First-principles data

At the DFT-r2SCAN level, trigonal B4 N2 Si2 Zr5 in #164 (spin polarisation off) shows a formation energy per atom of -1.11 eV atom⁻¹.
According to DFT-r2SCAN, monoclinic Ir2 Zn1 Zr1 in #12 has a magnetization M of 0.00 μ_B/atom.
At the RPBE level, the (10-1) surface of K2MgSnO4 in P2/c (remark: relaxed again to a volume 8% larger than its try's) shows a DFT-RPBE adsorption energy E_ads of H of 0.03 eV.
At the DFT-r2SCAN level, orthorhombic Co4 Cu3 Hf4 Mg3 Sb7(010) surface in #44 (spin polarisation off) (remark: may be polar) shows a specific surface energy of 0.94 J/m².
According to DFT-r2SCAN, Dion–Jacobson RbLaTa2O7(001) surface has an IP of 4.73 eV.
At the DFT-r2SCAN level, BiAuO2 in C2/c shows a mass density of 9.00 g/cm3, a cohesive energy of the solid of 3.58 eV atom⁻¹ and a total density of states (TDOS) at EF of 0.03 per eV per atom.
At the DFT-r2SCAN level, Ra2Zr6N9 in P21/c shows a formation energy per atom of -1.64 eV atom⁻¹.
According to r²SCAN+rVV10, Ta3Te2 in I4/mmm has an atomic volume of 22.3 Å^3/atom.